DFT results

According to r²SCAN+rVV10, a neutral Bi atom on Si's site in clean Si(001)-2×1 terminated by a monolayer of Sb (2.36 nm² cell) (remark: this method missed its lab check) has an E_seg, 9th → 3rd layer, between dimer rows (negative if favorable) of -0.20 eV, a segregation energy to the 4th atomic layer from the 9th, between the dimer rows (negative = energetically favored) of -0.16 eV and an energy of the atom in the sixth layer relative to the ninth layer of -0.02 eV.